First-principles data

Mo4C3Si in Pmm2 by DFT-r2SCAN → unit-cell parameter a 2.976 Å, b lattice parameter 5.947 Å, unit-cell parameter c 5.213 Å
hexagonal TeZn in P63mc, no. 186 by DFT-r2SCAN → unit-cell parameter a 4.310 Å, unit-cell parameter c 7.103 Å, volumetric mass density 5.609 g/cm3, mean nearest-neighbour (NN) spacing 2.646 Å, mean interatomic distance between zinc and its 4 nearest neighbouring atoms 2.647 Å [experimental value: a = 4.31, c = 7.09 Å (wurtzite, 298 K); TeZn (zincblende, F-43m): density = 5.636 g/cm³]
Cd2SeTe3Zn2 in C2, no. 5, Sb_Te center (site 1 of 2), site fraction 1/12 by DFT-r2SCAN → unit-cell parameter a 13.83 Å, b lattice parameter 6.225 Å, unit-cell parameter c 6.220 Å, doped-site bond distance d_avg, averaged over the 4 nearest neighbours 2.688 Å, relative change in volume per atom -0.167 %
stannite Cu2HgSe4Sn, Rh_Cu center, site fraction 1/8 by DFT-r2SCAN → unit-cell parameter a 5.874 Å, unit-cell parameter c 11.52 Å, doped-site bond distance d_avg, averaged over the 4 nearest neighbours 2.433 Å, relative change in volume per atom 0.641 %
strontium palladium silicide (SrPd4Si4), film, in (100) orientation,, approximately 8 Å thick, indexed in the unit cell of the ordered structure by DFT-PBEsol → unit-cell parameter a 4.578 Å, b lattice parameter 8.305 Å, mean nearest-neighbour (NN) spacing 2.485 Å, vertical distance between the top and bottom atoms 7.296 Å
scandium carbide (Sc5C) in C2/m, no. 12 by DFT-PBEsol → unit-cell parameter a 5.646 Å, b lattice parameter 3.258 Å, unit-cell parameter c 13.63 Å, volumetric mass density 3.168 g/cm3, mean nearest-neighbour (NN) spacing 2.729 Å, mean interatomic distance between carbon and its 6 nearest neighbouring atoms 2.248 Å
Hf3S2Se6Zr in Pm, no. 6 by HSE06+D3 → unit-cell parameter a 6.290 Å, b lattice parameter 3.716 Å, unit-cell parameter c 12.86 Å, volumetric mass density 6.432 g/cm3, mean nearest-neighbour (NN) spacing 2.607 Å, β (conventional cell) 90.17 °
niobium sulfide (Nb3S4) in P-3m1, no. 164, Mo_Nb center (site 1 of 2), site fraction 1/12 by r2SCAN+D3(BJ) → unit-cell parameter a 3.285 Å, unit-cell parameter c 12.61 Å, doped-site bond distance d_avg, averaged over the 6 nearest neighbours 2.502 Å, relative change in volume per atom -0.499 %